First-principles data

initially bare β-Si3N4(10-10), after replacing 4.5 N per nm² by 3 Cl each, removal of one surface atom as SiCl4(g), 1.32 nm² cell by RPBE//r2SCAN+rVV10 (remark: not checked against measurements; a rebuilt layer, which a real surface needn't reach; an upper bound) => E_removal (easiest site found, any ligands from the surface) 2.97 eV
initially clean AlN(101̄0) with 3.2 adsorbed HBr molecules per nm², removal of one surface atom as AlBr3(g), 0.93 nm² cell by HSE06//r2SCAN+rVV10 (remark: not checked against measurements; an upper bound) => E_removal (easiest site found, any ligands from the surface) 6.88 eV
HCl/a-InGaZnO₄ (coverage 6.0 nm⁻², clean starting surface), removal of one surface atom as ZnCl2(g), 1.16 nm² cell by HSE06//r2SCAN+rVV10 (remark: not checked against measurements; a rebuilt layer, which a real surface needn't reach; an upper bound; one patch of a glass that a learned potential made) => E_removal (easiest site found, any ligands from the surface) 1.32 eV
initially bare InP(110), after adsorbing 4.1 HCl per nm², removal of one surface atom as InCl(g), 1.47 nm² cell by HSE06//r2SCAN+rVV10 (remark: not checked against measurements; an upper bound) => E_removal (easiest site found, any ligands from the surface) 3.02 eV
H adsorbed on clean Ge(100)-p(2×2) with tilted dimers, 4.7 atoms/nm², removal of one surface atom as GeH(g), 1.28 nm² cell by RPBE//r2SCAN+rVV10 (remark: not checked against measurements; an upper bound) => E_removal (easiest site found, any ligands from the surface) 4.51 eV
Cl-covered Cu(100) at a coverage of 7.9 Cl atoms/nm², starting from the clean surface, removal of one surface atom as Cu(g), 1.01 nm² cell by rev-vdW-DF2//r2SCAN+rVV10 (remark: not checked against measurements; an upper bound) => E_removal (easiest site found, any ligands from the surface) 3.81 eV
RuAl(110) slab, initially bare, with S surface coverage of 8.0 atoms per square nanometre, removal of one surface atom as Ru(g), 1.00 nm² cell by RPBE//r2SCAN+rVV10 (remark: not checked against measurements; an upper bound; r2SCAN+rVV10's magnetism here may be an artefact) => E_removal (easiest site found, any ligands from the surface) 7.50 eV
H-covered Al(110) at a coverage of 8.9 H atoms/nm², starting from the clean surface, removal of one surface atom as AlH(g), 0.90 nm² cell by rev-vdW-DF2//r2SCAN+rVV10 (remark: not checked against measurements; a rebuilt layer, which a real surface needn't reach; an upper bound) => E_removal (easiest site found, any ligands from the surface) 2.68 eV
hydroxylated α-quartz SiO₂(0001) with 9.7 geminal silanols per nm², after adsorption of 0.7 HCl per nm², removal of one surface atom as H2O(g), 1.44 nm² cell by r2SCAN+rVV10 (remark: not checked against measurements; an upper bound) => E_removal (easiest site found, any ligands from the surface) 0.86 eV
anatase TiO₂ (001), hydroxylated with 4.7 terminal OH per nm², at a HCl coverage of 0.8 per nm², removal of one surface atom as H2O(g), 1.28 nm² cell by rev-vdW-DF2//r2SCAN+rVV10 (remark: not checked against measurements; a rebuilt layer, which a real surface needn't reach; an upper bound) => E_removal (easiest site found, any ligands from the surface) 0.78 eV
TiN(111), with a full layer of O in the places of the next N, after adsorbing 12.9 Cl per nm², removal of one surface atom as TiCl3(g), 0.93 nm² cell by rev-vdW-DF2//r2SCAN+rVV10 (remark: not checked against measurements; a rebuilt layer, which a real surface needn't reach; an upper bound) => E_removal (easiest site found, any ligands from the surface) 2.95 eV
S-covered Ir(111) at a coverage of 15.7 S atoms/nm², starting from the clean surface, removal of one surface atom as Ir(g), 0.76 nm² cell by r2SCAN+rVV10 (remark: not checked against measurements; a rebuilt layer, which a real surface needn't reach; an upper bound) => E_removal (easiest site found, any ligands from the surface) 7.81 eV